{"compound": "BaBiZnF₇", "space_group": "P2₁/c, #14", "method": "DFT (r2SCAN)", "occupation n_5p per Ba atom": 6.0, "centre of gravity of the occupied Ba 5p states with respect to the top of the valence band [eV]": -9.40, "occupation n_6s per Bi atom": 1.9, "centre of gravity of the occupied Bi 6s states with respect to the top of the valence band [eV]": -6.94, "occupation n_6p per Bi atom": 1.0, "centre of gravity of the occupied Bi 6p states with respect to the top of the valence band [eV]": -3.81}
{"compound": "Mn₂TiO₆", "space_group": "C2/m, #12", "method": "r2SCAN+U+rVV10", "occupation n_3d per Mn atom": 4.8, "centre of gravity of the occupied Mn 3d states with respect to the top of the valence band [eV]": -3.75, "occupation n_3d per Ti atom": 1.9, "centre of gravity of the occupied Ti 3d states with respect to the top of the valence band [eV]": -3.40, "occupation n_2p per O atom": 4.8, "centre of gravity of the occupied O 2p states with respect to the top of the valence band [eV]": -2.66}
{"compound": "Tl₂TiBr₂Cl₄", "space_group": "C2/m, #12", "method": "r2SCAN+rVV10", "occupation n_6s per Tl atom": 2.0, "centre of gravity of the occupied Tl 6s states with respect to the top of the valence band [eV]": -3.09, "occupation n_6p per Tl atom": 0.7, "occupation n_3d per Ti atom": 2.4, "occupation n_4p per Br atom": 5.3, "centre of gravity of the occupied Br 4p states with respect to the top of the valence band [eV]": -1.48}
{"compound": "Ti5TaSn2", "space_group": "P-4m2", "method": "DFT (r2SCAN)", "occupation n_5p per Sn atom": 3.3, "DOS-weighted average of E − EF over occupied Sn 5p states [eV]": -3.12}
{"compound": "Dy₃CuSnSe₇", "space_group": "P6₃, #173", "method": "DFT (r2SCAN)", "occupation n_4p per Se atom": 4.6, "centre of gravity of the occupied Se 4p states with respect to the top of the valence band [eV]": -2.53}
{"compound": "Ca4Al2(CO3)(OH)12·5H2O", "space_group": "P1", "method": "r2SCAN+rVV10", "occupation n_2p per O atom": 5.1, "centre of gravity of the occupied O 2p states with respect to the top of the valence band [eV]": -2.73}
{"compound": "TiFeIrSn", "space_group": "F-43m, #216", "method": "DFT (r2SCAN)", "occupation n_3d per Ti atom": 2.9, "DOS-weighted average of E − EF over occupied Ti 3d states [eV]": -2.36, "occupation n_3d per Fe atom": 6.9, "DOS-weighted average of E − EF over occupied Fe 3d states [eV]": -1.92, "occupation n_5d per Ir atom": 8.1, "DOS-weighted average of E − EF over occupied Ir 5d states [eV]": -3.39}
{"compound": "NbON", "space_group": "Fdd2", "method": "DFT (r2SCAN)", "occupation n_4d per Nb atom": 2.6, "centre of gravity of the occupied Nb 4d states with respect to the top of the valence band [eV]": -3.98, "occupation n_2p per O atom": 4.8, "centre of gravity of the occupied O 2p states with respect to the top of the valence band [eV]": -3.20, "occupation n_2p per N atom": 4.0, "centre of gravity of the occupied N 2p states with respect to the top of the valence band [eV]": -2.69}
{"compound": "Mn2TaSe6", "space_group": "C2/m", "method": "r2SCAN+rVV10", "occupation n_3d per Mn atom": 5.3, "DOS-weighted average of E − EF over occupied Mn 3d states [eV]": -3.76, "occupation n_5d per Ta atom": 3.7, "occupation n_4p per Se atom": 4.5, "DOS-weighted average of E − EF over occupied Se 4p states [eV]": -3.40}
{"compound": "Ti₄Zn₃Ga", "space_group": "Pmmm, #47", "method": "DFT (r2SCAN)", "occupation n_3d per Ti atom": 3.1, "DOS-weighted average of E − EF over occupied Ti 3d states [eV]": -1.60, "occupation n_3d per Zn atom": 9.9, "DOS-weighted average of E − EF over occupied Zn 3d states [eV]": -7.31, "occupation n_4s per Ga atom": 1.3, "DOS-weighted average of E − EF over occupied Ga 4s states [eV]": -6.97}
{"compound": "Zr₃Ti₄As₄", "space_group": "Immm, #71", "method": "DFT (r2SCAN)", "occupation n_4p per As atom": 3.8, "DOS-weighted average of E − EF over occupied As 4p states [eV]": -4.09}
{"compound": "Zr₉Co₂P₄", "space_group": "P4/mbm, #127", "method": "DFT (r2SCAN)", "occupation n_4d per Zr atom": 3.1, "DOS-weighted average of E − EF over occupied Zr 4d states [eV]": -1.95, "occupation n_3d per Co atom": 7.8, "DOS-weighted average of E − EF over occupied Co 3d states [eV]": -2.31, "occupation n_3p per P atom": 3.8, "DOS-weighted average of E − EF over occupied P 3p states [eV]": -4.19}
{"compound": "PuGa₄", "space_group": "Imma, #74", "method": "DFT (r2SCAN)", "occupation n_4p per Ga atom": 1.8, "DOS-weighted average of E − EF over occupied Ga 4p states [eV]": -3.42}
{"compound": "Tl3AgPu2Se6", "space_group": "C2/m", "method": "r2SCAN+rVV10", "occupation n_6s per Tl atom": 1.9, "centre of gravity of the occupied Tl 6s states with respect to the top of the valence band [eV]": -4.27, "occupation n_6p per Tl atom": 1.0, "occupation n_4d per Ag atom": 9.8, "centre of gravity of the occupied Ag 4d states with respect to the top of the valence band [eV]": -3.20, "occupation n_6d per Pu atom": 2.3}
{"compound": "BaCd2SbAs", "space_group": "P3m1", "method": "r2SCAN+rVV10", "occupation n_5p per Sb atom": 4.7, "DOS-weighted average of E − EF over occupied Sb 5p states [eV]": -2.22, "occupation n_4s per As atom": 1.8, "DOS-weighted average of E − EF over occupied As 4s states [eV]": -10.67, "occupation n_4p per As atom": 4.7, "DOS-weighted average of E − EF over occupied As 4p states [eV]": -2.47}
{"compound": "TiNbMoZn", "space_group": "P4mm, #99", "method": "DFT (r2SCAN)", "occupation n_3d per Ti atom": 3.0, "DOS-weighted average of E − EF over occupied Ti 3d states [eV]": -1.52, "occupation n_4d per Nb atom": 4.4, "DOS-weighted average of E − EF over occupied Nb 4d states [eV]": -2.05, "occupation n_4d per Mo atom": 5.4, "DOS-weighted average of E − EF over occupied Mo 4d states [eV]": -1.98}
{"compound": "SrCa7Co6Fe2O24", "space_group": "Amm2", "method": "r2SCAN+U", "occupation n_3d per Co atom": 6.8, "DOS-weighted average of E − EF over occupied Co 3d states [eV]": -5.10, "occupation n_3d per Fe atom": 5.6, "DOS-weighted average of E − EF over occupied Fe 3d states [eV]": -5.87, "occupation n_2p per O atom": 5.1, "DOS-weighted average of E − EF over occupied O 2p states [eV]": -2.67}
{"compound": "Hf₅ZrIn₆", "space_group": "Immm, #71", "method": "DFT (r2SCAN)", "occupation n_5p per In atom": 2.3, "DOS-weighted average of E − EF over occupied In 5p states [eV]": -3.12}
{"compound": "Rb₃LaEr₂Te₆", "space_group": "C2/m, #12", "method": "r2SCAN+rVV10", "occupation n_4p per Rb atom": 6.0, "centre of gravity of the occupied Rb 4p states with respect to the top of the valence band [eV]": -11.07, "occupation n_5d per La atom": 1.8, "occupation n_4f per La atom": 0.2, "centre of gravity of the occupied La 4f states with respect to the top of the valence band [eV]": -0.92, "occupation n_5d per Er atom": 1.8}
{"compound": "Li₂Au₂GaGe", "space_group": "P-6m2, #187", "method": "DFT (r2SCAN)", "occupation n_5d per Au atom": 9.6, "DOS-weighted average of E − EF over occupied Au 5d states [eV]": -5.22, "occupation n_4s per Ga atom": 1.5, "DOS-weighted average of E − EF over occupied Ga 4s states [eV]": -6.43, "occupation n_4p per Ga atom": 2.4, "DOS-weighted average of E − EF over occupied Ga 4p states [eV]": -3.37}
{"compound": "Ti6GeC3", "space_group": "P21/m", "method": "DFT (r2SCAN)", "occupation n_2p per C atom": 3.4, "DOS-weighted average of E − EF over occupied C 2p states [eV]": -3.47}
{"compound": "Ti₂Pd₃Au₂", "space_group": "C2/m, #12", "method": "DFT (r2SCAN)", "occupation n_3d per Ti atom": 2.8, "DOS-weighted average of E − EF over occupied Ti 3d states [eV]": -2.41, "occupation n_4d per Pd atom": 9.3, "DOS-weighted average of E − EF over occupied Pd 4d states [eV]": -3.27, "occupation n_5d per Au atom": 9.5, "DOS-weighted average of E − EF over occupied Au 5d states [eV]": -5.30}
{"compound": "Pd(AsF6)2", "space_group": "P-1", "method": "r2SCAN+rVV10", "occupation n_4d per Pd atom": 8.4, "centre of gravity of the occupied Pd 4d states with respect to the top of the valence band [eV]": -1.35, "occupation n_4s per As atom": 0.6, "centre of gravity of the occupied As 4s states with respect to the top of the valence band [eV]": -11.00, "occupation n_4p per As atom": 0.9, "centre of gravity of the occupied As 4p states with respect to the top of the valence band [eV]": -7.17}
{"compound": "IrSbAs", "space_group": "P2₁/c, #14", "method": "DFT (r2SCAN)", "occupation n_4s per As atom": 1.7, "centre of gravity of the occupied As 4s states with respect to the top of the valence band [eV]": -11.26, "occupation n_4p per As atom": 3.4, "centre of gravity of the occupied As 4p states with respect to the top of the valence band [eV]": -3.70}